{"compound": "wadsleyite (Mg2SiO4)", "system": "substitutional Sb on the Si site, 1 in 4", "method": "M08-SO", "computed occupied-unoccupied gap [eV]": 4.213, "cell spin magnetic moment [Bohr magnetons]": 1, "highest spin moment of any atom [Bohr magnetons]": 0.389}
{"compound": "Ge2ZrF8", "space_group": "C2/m", "system": "O substituting for F (site 3 of 3), 1 in 32", "method": "HSE", "computed occupied-unoccupied gap [eV]": 2.426, "cell spin magnetic moment [Bohr magnetons]": 1, "highest spin moment of any atom [Bohr magnetons]": 0.207}
{"compound": "Ca2AsI", "space_group": "#156", "system": "substitutional Sn on the As site, 11.1% Sn", "method": "PBE0", "computed occupied-unoccupied gap [eV]": 1.591, "cell spin magnetic moment [Bohr magnetons]": 1, "highest spin moment of any atom [Bohr magnetons]": 0.405}
{"compound": "SnF3", "space_group": "Fm-3m", "system": "Al substituting for Sn (site 2 of 2), 1 in 8", "method": "HSE", "computed occupied-unoccupied gap [eV]": 1.240}
{"compound": "BeZnSn2As4", "space_group": "#121", "system": "neutral Sn vacancy, 32-atom cell", "method": "AM05", "computed occupied-unoccupied gap [eV]": 0.000}
{"compound": "Bi2S3", "space_group": "P-1", "system": "Ti substituting for Bi (site 2 of 3), 1 in 12", "method": "RS-DDH", "computed occupied-unoccupied gap [eV]": 0.814, "cell spin magnetic moment [Bohr magnetons]": 0.999, "highest spin moment of any atom [Bohr magnetons]": 0.861}
{"compound": "AgRhF4", "space_group": "Cmmm", "system": "Pd substituting for Rh, 25% Pd", "method": "LDA", "remark": "doubtful: the moment doesn't fit the electron count, so bands are partly filled on this k-mesh", "computed occupied-unoccupied gap [eV]": 0.000}
{"compound": "Ga4Al2P3Sb3", "space_group": "#6", "system": "neutral P vacancy (site 1 of 3), 24-atom cell", "method": "HSE", "computed occupied-unoccupied gap [eV]": 0.000}
{"compound": "In12Ga3Si2N13", "space_group": "#5", "system": "far pair", "method": "r²SCAN", "computed occupied-unoccupied gap [eV]": 0.000}
{"compound": "Ca2CoCuN2", "space_group": "Pmmm", "system": "Ni substituting for Co, 1 in 4", "method": "r2SCAN+rVV10", "computed occupied-unoccupied gap [eV]": 0.000}
{"compound": "SbTe", "space_group": "#164", "method": "HSE", "computed occupied-unoccupied gap [eV]": 0.055}
{"compound": "Cs2UBr6", "space_group": "#225", "method": "HSE", "computed occupied-unoccupied gap [eV]": 3.019, "highest spin moment of any atom [Bohr magnetons]": 2.046}